Simulation summary

At the ωB97X-D3(BJ) level, the transition state of the gas-phase silylation Ni(acac)2 + SiH2Cl2 → Ni(SiHCl2)(acac) + Hacac (singlet path; Hacac: acetylacetone (enol), acac: acetylacetonate) shows a r(Ni–O) for the bond being broken of 1.84 Å, a Mayer bond order (MBO) of the Ni–O bond being broken of 0.68, a r(H–Si) for the bond being broken of 1.74 Å, a Mayer bond order (MBO) of the H–Si bond being broken of 0.30, a r(Ni–Si) for the bond being formed of 2.31 Å and a Ni–Si Mayer bond order (forming bond) of 0.70.

According to r2SCAN+rVV10, a shorted FeCAP made of (001)-oriented Pca21 Hf0.5Zr0.5O2 and (111)-oriented, nitrogen-terminated ZrN electrodes (thickness: 8 cation planes, alloy: ordered, electrodes: ZrN (B1) strained to the film, model: abrupt single-domain, P reference: cubic fluorite) (remark: the same calculation in HSE06 missed its lab check; the electrode is strained by up to 6.7%; an electrode reconstructed) has an n-type SBH (polarization away from the interface) of 0.68 eV, an electron barrier Φe at the interface with positive bound polarization charge of 1.17 eV, a hole injection barrier at the electrode from which the polarization points away of 3.96 eV and a φBp at the interface where P points from the film into the electrode of 3.47 eV.

At the r²SCAN level, Co substituting for Cu at the Σ5 (310)[001] symmetric tilt grain boundary in θ-CuAl2 (1.1 solute atoms/nm²) (remark: not checked against measurements; may include another fault beside the boundary) shows a segregation energy from the same sort of site in bulk CuAl2 (negative if bound) at the most stable site of -0.09 eV.

At the HSE06-D3(BJ)//r2SCAN+rVV10 with a ωB97M-V cluster correction level, the etch step (*O)3SiF + HF(g) + NH3(g) → (*O)2SiF2 + *OH + NH3(g) (HF breaking the Si-O back bond, with NH3 as the proton's relay) on a-SiO2 (1.4 free OH nm⁻²) (at the Si atom initially bonded to one F (1.58 Å) and three O (1.62, 1.64, 1.66 Å), 1.66 Å bond cleaved, 1.45 nm² surface cell) (remark: r2SCAN+rVV10 missed its lab check on barriers; a barrierless path may exist; a higher saddle may lie on the way; one patch of a glass that a learned potential made; one site of one small amorphous model; other bonds change too; the saddle covers only a later part of the step; the surface is metastable, as it has a lower form) shows an overall activation energy (maximum energy rise from any state to any later state, desorption included) of 0.53 eV.

At the r2SCAN+rVV10 with HSE06 band edges level, a zinc-on-cadmium substitution in CdTe (cadmium telluride) shows a single stable charge state of the dopant of 0.00 e.

According to r2SCAN+rVV10, the reaction Ga* + 3 F* + PEt3(g) → Ga vacancy + GaF3(PEt3)(g) at a top Ga atom (originally bonded to 5 F) on (01-12) GaF3 at the fivefold site (2.01 nm^2 surface supercell) (remark: not checked against measurements) has an overall reaction energy per atom removed of 2.76 eV.

According to r²SCAN, argon at the coincidence-lattice interface between the (110) face of Mo and the (001) face of TiN (most stable interstitial configuration, interfacial area of 0.84 nm² per solute, 12:10 surface-cell matching, rotated 26.2°, strains of -1.9% and -4.1% applied to TiN) (remark: not checked against measurements; an idealized interface, with no sites tried inside the TiN) has a segregation energy ΔE_seg from a bulk Mo substitutional site (negative if bound) of -1.96 eV.

At the r2SCAN ΔSCF level, a carbon antisite on the silicon site neighboring an arsenic-on-silicon substitution in 4H-silicon carbide (4H polytype, charge +1, on the Si site with 4 C at 1.88 to 1.89 Å, atom: Si with 4 C at 1.86 to 1.95 Å, 3.1 Å from the defect) (remark: such values missed their lab check; the frozen core may make Si's shifts 10 to 20% too large) shows a silicon 2p core-electron binding energy minus its value at the same site in the defect-free lattice of 0.46 eV, a Si 2p BE shift referenced to the mean over Si sites in the pristine host of 0.44 eV, a Si 2p BE shift due to initial-state effects, relative to the same lattice site in the pristine bulk of 0.48 eV and a final-state contribution to the Si 2p core-level shift relative to the same site in the perfect crystal of -0.02 eV.

At the r2SCAN+rVV10 level, C5H5N adsorbed on clean Nb(110) (molecular adsorption, coverage 0.81 nm⁻²) (remark: this method missed its lab check) shows a binding energy to the surface (negative if bound) of -3.58 eV.

According to DD-PBE0 on HSE06 geometries, S on O's site next to Sc on Hf's site in monoclinic HfO2 (space group P21/c) (charge 0, spin 1/2, on the O site with 3 Hf at a mean 2.08 Å, about C1 symmetry, nucleus: Hf with 6 O at 2.04 to 2.21 Å and 1 S at 2.85 Å, 2.85 Å from the atom with the most spin) (remark: this charge is never the stable one; the isotropic part lacks core polarization) has a ¹⁷⁷Hf isotropic hyperfine parameter a_iso of 7.51 MHz and a dipolar ¹⁷⁷Hf hyperfine coupling constant T (A∥ = a_iso + 2T) of 2.89 MHz.

According to DD-PBE0 on HSE06 geometries, the fluorine interstitial neighboring a fluorine-on-oxygen substitution in monoclinic zirconia (charge -1, spin 1/2, on the O site with 3 Zr at a mean 2.09 Å, about C1 symmetry, nucleus: Zr with 7 O at 2.05 to 2.21 Å, 4.08 Å from the atom with the most spin) (remark: not checked against measurements) has a CQ(⁹¹Zr) of -22.9 MHz.

At the r²SCAN level, the 13 O atoms (those within 4 Å of the defect) at an O vacancy (charge +2; the missing O was bonded to 2 In, 1 Ga and 1 Zn; nearest metals In at 2.3 Å, In at 2.5 Å, Ga at 2.5 Å, Zn at 2.5 Å and In at 3.3 Å) in amorphous multicomponent oxide with In, Ga and Zn cations in a mole ratio of 1:2:1 (remark: not checked against measurements; a learned potential made the glass; without the cell's charged background, about 0.2 eV higher per unit of positive charge) shows a mean initial-state ΔEB(O 1s) relative to the same atoms with no defect of 0.37 eV.

According to r²SCAN, palladium at the coincidence-lattice interface between Cu(111) and the C-terminated (-1-1-1) face of cubic 3C-SiC (substituting on the most compressed Cu site, one solute atom per 0.72 nm², matched at 13:9 surface cells, rotated by 13.9°, SiC strained by -1.4% and -1.4%) (remark: not checked against measurements; an idealized interface, with no sites tried inside the SiC) has a segregation energy ΔE_seg from a bulk Cu substitutional site (negative if bound) of 0.18 eV.

At the optB88-vdW//rev-vdW-DF2 level, CH3CH2C adsorbed on Al/Cu-terminated η2-CuAl(001) (axes b < c < a) (remark: the same calculation in rev-vdW-DF2 missed its lab check) shows a formation energy ΔEf with respect to gaseous CH4 and H2 of 2.57 eV.

At the PBEsol ΔSCF on HSE06 geometries level, a Si atom (bonded to 4 N at 1.74 to 1.91 Å; 4.1 Å from the defect's centre; 2.2 Å into the amorphous Si3N4 from the interface at the metal face (0001) of Al0.25Ga0.75N) at a Ga dangling bond (backed by three N) (charge +1; 1.1 Å into the Al0.25Ga0.75N from the interface at the metal face (0001) of Al0.25Ga0.75N) in a stack of Si3N4/Al0.25Ga0.75N (polar faces) (remark: atoms' shifts narrowly missed their lab check; one small model of the interface; the frozen core made Si's shifts 12% too large in test molecules) shows a Si 2p XPS peak shift toward higher binding energy from the average position inside the amorphous Si3N4 before the defect is introduced of 0.81 eV, an initial-state term of the Si 2p XPS chemical shift, measured from the mean peak position within the amorphous Si3N4 layer of the model without the defect of 0.99 eV and a final-state contribution to the Si 2p core-level shift relative to the mean line inside defect-free amorphous Si3N4 of -0.18 eV.

According to r2SCAN on r2SCAN+rVV10 geometries, a C atom (in C9H21O3Ti; bonded to H, O and 2 C; C-O 1.43 Å, C-C 1.52 Å) of the adsorbed product of the step O-H* + Ti(OiPr)4 → O-Ti(OiPr)3* + iPrOH on hydroxylated wurtzite ZnO(0001) (5.6 bridging OH/nm²) (surface coverage 0.92 nm⁻²) (remark: the slab has an unscreened polarization field; the product may have lower forms) has a Bader atomic charge q(C) in the electronic ground state of 0.57 e, a Bader charge on core-ionised C, counting the hole's positive charge of -0.54 e and an adsorbate's uptake of Bader electrons in response to core ionisation (overstates the charge transfer) of 0.16.